Computed values

the (100) orthorhombic PtNiGeSi surface (space group #31) (7.1 Å thick film) was studied in PBE (remark: doubtful: it includes the strain energy of another functional's geometry), where its E$_{surf}$ equals 1.42 J/m^2. the (100) orthorhombic CoNiSi$_2$ surface (space group #31) (9.5 Å thick film) was studied in vdW-DF-C09 (remark: doubtful: it includes the strain energy of another functional's geometry), where its E$_{surf}$ equals 2.58 J/m^2. the (001) Th2S3-type Ti$_2$O$_3$ surface (8.2 Å thick film) was studied in PET-OMAD-S (machine-learned potential), where its E$_{surf}$ equals 2.04 J/m^2. Within optB88-vdW, the (001) orthorhombic PdGe surface (9.3 Å thick film) is found to have an E$_{surf}$ of 1.26 J/m^2. Within LDA, the (0001) epsilon-Lu$_2$S$_3$ surface (6.0 Å thick film) (remark: doubtful: it includes the strain energy of another functional's geometry) is found to have an E$_{surf}$ of 1.08 J/m^2. The (100) surface of CeRh2P2 (space group P4/nmm) (8.2 Å film) was studied in MS2 (remark: doubtful: it includes the strain energy of another functional's geometry), where its E$_{surf}$ equals 1.32 J/m^2. Within MACE-MPA-0 (machine-learned potential), the (110) 3C-AlN surface (7.7 Å thick film) is found to have an E$_{surf}$ of 2.19 J/m^2. The (11-20) surface of CoAgAl (space group P3m1) (5.6 Å film) was studied in PBEsol (remark: doubtful: it includes the strain energy of another functional's geometry), where its E$_{surf}$ equals 1.59 J/m^2.